Calculated properties

At the r2SCAN+rVV10//rev-vdW-DF2 level, the reaction Ru(dmbd)(CO)* → Ru(CO)* + dmbd* on Ru(10-15) (dmbd: 2,3-dimethylbutadiene) (remark: the same calculation in rev-vdW-DF2 missed its lab check; the saddle has no imaginary mode on a rigid slab; the barrier may be too low, as DFT didn't follow the whole path) shows an activation barrier from the adsorbed reactant of 0.44 eV.
At the optB88-vdW//rev-vdW-DF2 level, the H-transfer step from adsorbed CCHCHCHCCH₂CH₂CHO to the Rh(111) surface, CCHCHCHCCH₂CH₂CHO* → CCHCHCHCCH₂CH₂CO* + H* (remark: the same calculation in rev-vdW-DF2 missed its lab check) shows an activation barrier from the adsorbed reactant of 0.20 eV.
At the r2SCAN+rVV10//rev-vdW-DF2 level, the reaction Al(CH3)3* → Al(CH3)2* + CH3* on Al-terminated RuAl(100) precovered with 2.8 CH3 per nm² (1.07 nm² cell) (remark: the same calculation in rev-vdW-DF2 missed its lab check on clean surfaces' barriers) shows an activation barrier from the adsorbed reactant of 1.14 eV, an energy of the transition state relative to the gas-phase reactant of -0.72 eV and an energy of the transition state less that on the clean surface, both relative to the gas of -0.13 eV.
At the rev-vdW-DF2 level, cleavage of CH₄* into CH₃* and H* on Mo(110) with 5.3 CH₃ per nm² preadsorbed (A = 1.12 nm²) (remark: this method missed its lab check on clean surfaces' barriers; the barrier may be too high, as the path starts above the reactants' lowest state) shows an activation barrier from the adsorbed reactant of 1.06 eV, a reverse activation barrier from the separately adsorbed products of 1.03 eV, an energy of the transition state relative to the gas-phase reactant of 0.93 eV and an energy of the transition state less that on the clean surface, both relative to the gas of 0.37 eV.
According to optB88-vdW//rev-vdW-DF2, the reaction Ir(CH2CHCHCH2)(Cp)* → Ir(cyclo[CCHCHCHCH])(CH2CHCHCH2)* + H* on Ir(111) (remark: the same calculation in rev-vdW-DF2 missed its lab check) has an activation barrier from the adsorbed reactant of 0.55 eV and an energy of the transition state relative to the gas-phase reactant of -0.51 eV.
At the rev-vdW-DF2 level, the SiH₂CH₃* ⟶ SiHCH₃* + H* dissociation on the mixed Ru/Si-terminated (110) facet of RuSi (CsCl type) (remark: this method missed its lab check) shows an activation barrier from the adsorbed reactant of 0.56 eV.
At the RPBE//rev-vdW-DF2 level, CH₃CHCH₂* → CH₃CHCH* + H* on the Mo/Si-terminated (110) surface of tetragonal MoSi₂ shows an activation barrier from the adsorbed reactant of 0.63 eV and an energy of the transition state relative to the gas-phase reactant of 0.48 eV.
According to r2SCAN+rVV10//rev-vdW-DF2, HCl* dissociation to Cl* and H* on the W(110) surface (remark: the same calculation in rev-vdW-DF2 missed its lab check; the saddle is mainly another motion than the bond's breaking) has an activation barrier from the adsorbed reactant of 0.02 eV and an energy of the transition state relative to the gas-phase reactant of -0.41 eV.